amorphous InGaZnO4 (cooled at 270 K/ps), O atom (bonded to 2 In and 1 Zn; 3.18 Å from the defect) at an O vacancy (charge 0; the missing O was bonded to 1 In and 2 Zn; nearest metals Zn at 1.4 Å, In at 1.7 Å, Zn at 1.8 Å, In at 3.2 Å and Zn at 3.5 Å)
functional: r2SCAN meta-GGA
remark: such values missed their lab check; a learned potential made the glass; the structure isn't a minimum in HSE06
electric quadrupole coupling constant C_Q of the O-17 nucleus: 4.95 MHz
η (EFG): 0.50